Calculated properties

ωB97M-V/SMD//B3LYP-D4 with no outer waters run on Fe(NH3)2(H2O)4²⁺ (aq), octahedral coordination, spin multiplicity 5 finished: IAO charge on Fe = 1.42 e, avg. IAO charge per bound NH3 = 0.13 e, average net charge per water ligand from IAO population analysis = 0.08 e, partial charge on the most positive H atom from intrinsic atomic orbital analysis = 0.432 e, unpaired spin population on the Fe atom = 3.79
ωB97M-V/SMD//B3LYP-D4 with no outer waters run on Fe(C6H5O3)(H2O)4²⁺ (aq), octahedral, sextet, ligand bound by 1 carbonyl O and 1 phenolic O; ligand, in any protonation state: maltolate finished: IAO charge on Fe = 1.89 e, intrinsic atomic orbital charge on the maltolate ligand = -0.40 e, average net charge per water ligand from IAO population analysis = 0.13 e, partial charge on the most positive H atom from intrinsic atomic orbital analysis = 0.449 e, unpaired spin population on the Fe atom = 4.29
ωB97M-V/SMD//B3LYP-D4 with no outer waters run on FeF(H2O)5²⁺ (aq), spin-5/2 octahedral complex finished: IAO charge on Fe = 1.99 e, IAO atomic charge of the fluorine ligand = -0.68 e, average net charge per water ligand from IAO population analysis = 0.14 e, partial charge on the most positive H atom from intrinsic atomic orbital analysis = 0.453 e, unpaired spin population on the Fe atom = 4.38
ωB97M-V/SMD//B3LYP-D4 with no outer waters run on [Fe(CN)(H2O)5]⁺ in aqueous solution, octahedral, quintet, ligand bound by 1 C; ligand, in any protonation state: cyanide finished: IAO charge on Fe = 1.40 e, q_IAO(CN ligand) = -0.82 e, average net charge per water ligand from IAO population analysis = 0.08 e, partial charge on the most positive H atom from intrinsic atomic orbital analysis = 0.435 e, unpaired spin population on the Fe atom = 3.79